crystal; symmetry; case; functional; remark; result
K2AlF5(101); P4/mmm; outermost layer KF, subsurface 2 F, from the bulk band edges; DFT-HSE06; -; ionization potential (IP) 8.3 eV
Na3HoCl6(10-1); P21/c; outermost layer Cl, subsurface Cl and Cl, from the bulk band edges; r²SCAN+rVV10; 4f levels left out; ionization potential (IP) 8.2 eV
MgGa2SnAs4; I-42m; vacancy on the Ga sublattice; r²SCAN+rVV10 with HSE06 band edges; further charges may be stable; "trap level Et − Ev (+/-) 0.82 eV; trap depth Ec − Et (+/-) 0.35 eV; trap level Et − Ev (-/2-) 0.83 eV; trap depth Ec − Et (-/2-) 0.34 eV; trap level Et − Ev (2-/3-) 0.92 eV; trap depth Ec − Et (2-/3-) 0.25 eV"
La3InS6; P21212; (010) surface, ending in half a plane of In over S, from the bulk band edges; DFT-r2SCAN; -; ionization potential (IP) 6.3 eV
2H-MoSeS; -; native S interstitial; r²SCAN+rVV10 with HSE06 band edges; further charges may be stable; "trap level Et − Ev (0/2-) 1.27 eV; trap depth Ec − Et (0/2-) 0.09 eV"
(Ba0.875Sr0.125)2SiO4; Pnma; disordered solid solution; DFT-HSE06; -; "theoretical band-gap energy (incl. SOC) 6.41 eV; theoretical band gap bowing parameter -0.13 eV"
Sc(TeO3)F; Pnna; O-on-F antisite defect; r²SCAN with HSE06 band edges; further charges may be stable; "zero-phonon line energy E_ZPL for capture of an electron by the defect with charge 0 3.46 eV; relaxation energy for electron capture in charge state 0 1.33 eV; mean phonon energy Eph for capture of an electron by the 0 charge state 55 meV; HR factor S, lower limit (e⁻ capture, charge state 0) 24.4; classical electron capture barrier ΔEb (initial charge 0) 0.84 eV; emission peak energy for radiative electron capture in charge state 0 2.12 eV"
V2Te2O9; P21/c; Si-on-vanadium substitution, 4e (0.29, 0.54, 0.26); r²SCAN with HSE06 band edges; -; "acceptor ionization energy (0/-) 1.22 eV; trap depth Ec − Et (0/-) 2.01 eV"
SrCuTeF; P4/nmm; I-on-Te substitution; DFT-HSE06; -; "trap level Et − Ev (+/-) 1.92 eV; trap depth Ec − Et (+/-) 0.63 eV"
SrTi4O8(100); P-1; outermost layer 2 O, subsurface SrTi2, from the bulk band edges; r²SCAN+U; -; electron affinity χ 3.1 eV
ZnAu2F8; P21/c; F vacancy, site 4e at 0.07 0.1 0.19, in the growth that favours it most; r²SCAN with HSE06 band edges; further charges may be stable; "defect formation energy at the valence band maximum (q = +1) -0.50 eV; defect formation energy at the valence band maximum (q = 0) 1.02 eV; defect formation energy at the valence band maximum (q = -1) 4.82 eV"
Ba3Si4; P42/mnm; (100) surface, ending in Si over 3 Si, Ba and 4 Ba; DFT-r2SCAN; -; Δz of surface Si (positive away from the slab center) -0.01 Å
CaSi2O5; P-1; interstitial H; DFT-HSE06; -; "trap level Et − Ev (+/-) 4.51 eV; trap depth Ec − Et (+/-) 2.43 eV"
Mg2NF; I41/amd; interstitial F; r²SCAN with HSE06 band edges; -; "zero-phonon line energy E_ZPL for capture of an electron by the defect with charge 0 2.43 eV; relaxation energy for electron capture in charge state 0 1.13 eV; mean phonon energy Eph for capture of an electron by the 0 charge state 58 meV; HR factor S, lower limit (e⁻ capture, charge state 0) 19.4; classical electron capture barrier ΔEb (initial charge 0) 0.38 eV; emission peak energy for radiative electron capture in charge state 0 1.30 eV"
Na3InCl6(10-11); P-31c; outermost layer Cl, subsurface Na, from the bulk band edges; r²SCAN+rVV10; -; electron affinity χ 3.0 eV
InSiO3(10-11); P-31m; outermost layer O, subsurface O and In; DFT-r2SCAN; -; "position of filled surface states above the valence band edge 0.22 eV; energy separation of unfilled surface states below the conduction-band bottom 0.41 eV; tensile surface stress τ averaged over in-plane directions 0.3 N/m"
W2C; Pbcn; dilute Co solute; DFT-r2SCAN; it replaces W; "enthalpy of solution at saturation 1.00 eV; solute misfit volume -3.1 Å³ per solute atom; solute magnetic moment 1.4 μB"
α-KHoW2O8(22-1); -; outermost layer O, subsurface KWO; DFT-r2SCAN; 4f levels left out; "position of filled surface states above the valence band edge 0.22 eV; tensile surface stress τ averaged over in-plane directions 0.6 N/m"
antifluorite Mg2Ge(331); -; outermost layer Mg, subsurface Ge; DFT-r2SCAN; -; E_surf 0.8 J/m2
FeSi4As4; P1; Te-on-As substitution, Wyckoff site 1a, x = 0.33, y = 0.23, z = 0.77; DD-RSH-CAM; -; "trap level Et − Ev (+/0) 1.30 eV; donor ionization energy (+/0) 0.03 eV"
C40 VSi2; P6422; Ru at infinite dilution; DFT-r2SCAN; "it replaces V; with a chemical potential of -1.39 eV for the replaced atom"; enthalpy of solution from the pure element -1.34 eV
alpha-HgS(11-20); -; outermost layer S, subsurface 2 Hg and, on the other side, outermost layer Hg, subsurface 2 S and 2 Hg; r²SCAN+rVV10; -; "surface energy averaged over both terminations 0.37 J/m2; position of filled surface states above the valence band edge 0.14 eV; average of the principal surface stresses (mean of both faces, tension positive) 0.1 N/m"
Ti3Sn7O20; Cmmm; Ho-on-Sn substitution, Wyckoff position 2c at (0.5, 0, 0.5), growth conditions giving the defect its lowest formation energy; r²SCAN with HSE06 band edges; further charges may be stable; defect formation energy at the valence band maximum (q = -1) 2.82 eV
β-Si3N4; P63/m; Ti–H defect pair (Ti_Si–H_i); DFT-r2SCAN; some electrons of Ti_Si–H_i(-3) may be the host's own; trap level Et − Ev (2-/3-) 4.78 eV